compound  system  method  remark  result
F at an interstitial site in amorphous In-Ga-Zn oxide (In:Ga:Zn = 2:1:3 at. ratio)  site where it relaxes to a fluoride ion in charge state -1, F coordinated to two Ga atoms at 1.89 and 2.12 Å, EF at the CBM, relative to ½F2  HSE06 (relaxed in HSE06)  a learned potential made the glass; not checked against measurements; one site in one model  formation energy (charge -1) -2.98 eV
CH3O on Ru(0001) precovered with 1.3 ethylbenzene molecules per nm²  1.59 nm² cell, PhEt: ethylbenzene  r2SCAN+rVV10//rev-vdW-DF2  the same calculation in rev-vdW-DF2 missed its lab check on clean surfaces  formation energy (against CH4(g), H2O(g) and H2(g)) 0.51 eV
MoCl2 adsorbed on Mo(110) precovered with 5.3 C per nm²  1.12 nm² cell  optB88-vdW//rev-vdW-DF2  the same calculation in rev-vdW-DF2 missed its lab check on clean surfaces; the surface itself rearranges; the layer has a lower arrangement that the search missed  formation energy (against Mo(s), HCl(g) and H2(g)) -3.31 eV; change in adsorption energy from the clean surface (positive if weaker) -0.22 eV
cyclo-CCH(O)CH2CH2CCHCHCH adsorbed on Rh(211)  -  optB88-vdW//rev-vdW-DF2  the same calculation in rev-vdW-DF2 missed its lab check  formation energy (against H2O(g), CH4(g) and H2(g)) 6.90 eV
CHCHCHCHC adsorbed on Si-terminated PtSi(011) (axes b < a < c)  -  RPBE//rev-vdW-DF2  the same calculation in rev-vdW-DF2 missed its lab check; the surface itself rearranges  formation energy (against CH4(g) and H2(g)) 7.06 eV
interstitial F in amorphous In-Zn oxide (In:Zn = 1:1)  at a site where it rests at charge -1 as a fluoride ion, with F bonded to Zn at 2.06 Å, In at 2.40 Å, In at 2.46 Å, Fermi level at the conduction band minimum, against ½F2  r²SCAN  a learned potential made the glass; not checked against measurements; one site in one model  formation energy (charge -1) -2.82 eV
N_O in amorphous In-Zn oxide (In:Zn = 1:3)  site: O, original bonds: Zn 1.92/1.96/1.99/2.02 Å, Fermi level: CBM, reference states: ½N2 and ½O2  DD-PBE0  a learned potential made the glass; not checked against measurements, and a related check on crystals missed; one site in one model  formation energy (charge +1) 5.11 eV; formation energy (charge -1) 4.11 eV
CH2C(CH2)NCHC adsorbed on Ni-terminated δ-Ni2Si(100) (axes b < a < c)  -  rev-vdW-DF2  this method missed its lab check; the surface itself rearranges  formation energy (against CH4(g), NH3(g) and H2(g)) 6.13 eV
Nb(CH3O)3/NbSi2(10-12) (Si-terminated)  -  rev-vdW-DF2  this method missed its lab check  formation energy (against Nb(s), CH4(g), H2O(g) and H2(g)) -0.36 eV
interstitial H near the a-Al2O3/a-SiO2 interface  1.5 Å inside a-SiO2 from interface 2, coordinated by 1 O (q = +1) or 1 Al (q = -1), EF = EV of a-Al2O3, H2 molecule reference  HISS  one site in one model; not checked against measurements  formation energy (charge +1) -4.03 eV; formation energy (charge -1) 5.47 eV
CH2CHO adsorbate on Ir(111)  -  r2SCAN+rVV10//rev-vdW-DF2  the same calculation in rev-vdW-DF2 missed its lab check  formation energy (against CH4(g), H2O(g) and H2(g)) 1.94 eV
Al(CH3)2 adsorbed on the CO-precovered (8.5 nm⁻²), Al/Ni-terminated NiAl(110) surface  supercell area of 0.94 nm²  RPBE//rev-vdW-DF2  the same calculation in rev-vdW-DF2 missed its lab check on clean surfaces  formation energy (against Al(s), CH4(g) and H2(g)) 1.46 eV
SiH2Cl adsorbed on Co/Si-terminated CoSi(100) precovered with 8.5 Cl per nm²  1.17 nm² cell  r2SCAN+rVV10//rev-vdW-DF2  the same calculation in rev-vdW-DF2 missed its lab check on clean surfaces; the surface itself rearranges; the layer rearranges into a higher form than its reference, and a lower one may exist; the slab's lower magnetic state isn't used  formation energy (against SiH4(g), HCl(g) and H2(g)) -0.68 eV; change in adsorption energy from the clean surface (positive if weaker) 1.86 eV
CHCHC adsorbed on the Mo/N-terminated (001) surface of β-Mo2N  -  r2SCAN+rVV10//rev-vdW-DF2  the same calculation in rev-vdW-DF2 missed its lab check  formation energy (against CH4(g) and H2(g)) 3.78 eV
oxygen interstitial in a-InGaZnO4  peroxo site, q = 0 geometry: d(O–Ga) = 1.91 Å, d(O–In) = 2.63 Å, d(O′–In) = 2.17 and 2.24 Å, EF = EC, vs. ½O2  DD-PBE0  a learned potential made the glass; not checked against measurements, and a related check on crystals missed; one site in one model; includes a lasting rearrangement of the glass  formation energy (charge -2) -2.17 eV
CHNH2 adsorbed on Si-terminated MnP-type RhSi(011) (axes b < a < c)  -  rev-vdW-DF2  this method missed its lab check  formation energy (against CH4(g), NH3(g) and H2(g)) 1.14 eV
near-interface oxygen vacancy in a-SiO2/a-InGaZnO4  1.2 Å into a-InGaZnO4 from interface 2, 3 In neighbors, EF = E_VBM(a-InGaZnO4), O2 molecule reference  r²SCAN  one site in one model; not checked against measurements  formation energy (charge +1) 2.62 eV; formation energy (charge 0) 3.58 eV
(O2)_i in amorphous In–Ga–Zn–O (In:Ga:Zn = 1:3:2)  site beside a cavity, triplet O2 when q = 0, no metal–O bond at either end, n-type limit with EF at the CBM, vs. O2 gas  HSE  a learned potential made the glass; not checked against measurements, and a related check on crystals missed; without dispersion; one site in one model  formation energy (charge 0) 1.08 eV; formation energy (charge -1) -0.17 eV; formation energy (charge -2) -0.54 eV
SiF2I on Ni/Si-terminated NiSi(111)  -  rev-vdW-DF2  this method missed its lab check  formation energy (against HF(g), SiH4(g), HI(g) and H2(g)) -4.35 eV
CH3C(C)CH2/Mo5Si3(110) (Si-terminated)  -  RPBE//rev-vdW-DF2  the same calculation in rev-vdW-DF2 missed its lab check  formation energy (against CH4(g) and H2(g)) 4.75 eV
interstitial H defect in the near-interface region of a HfO2/SiO2/Si0.75Ge0.25(001) stack with the Si0.75Ge0.25 strained to match Si  1.6 Å into the amorphous SiO2 from interface 1, the upper (001) face of Si0.75Ge0.25 against SiO2, bonded to 1 O at charge +1, bonded to 1 Si at charge -1, Fermi level at the VBM of Si0.75Ge0.25, against H2 molecules  r²SCAN  one site in one model; a lower state of another sort isn't counted; not checked against measurements  formation energy (charge 0) 2.32 eV
H interstitial at the interface of coherently strained Si0.75Ge0.25 on Si(001)  1.3 Å into the Si0.75Ge0.25 from interface 1, bonded to 2 Si at charge +1, bonded to 1 Si at charge -1, Fermi level at the VBM of Si0.75Ge0.25, against H2 molecules  HISS  one site in one model; not checked against measurements  formation energy (charge 0) 1.90 eV; formation energy (charge -1) 2.49 eV
Al adatom on Ni(111)  -  optB88-vdW//rev-vdW-DF2  the same calculation in rev-vdW-DF2 missed its lab check  formation energy (against Al(s)) -0.73 eV
Ta(CO)3 adsorbed on the N termination of epsilon-TaN(10-11)  -  RPBE//rev-vdW-DF2  the same calculation in rev-vdW-DF2 missed its lab check  formation energy (against Ta(s), CH4(g), H2O(g) and H2(g)) 3.88 eV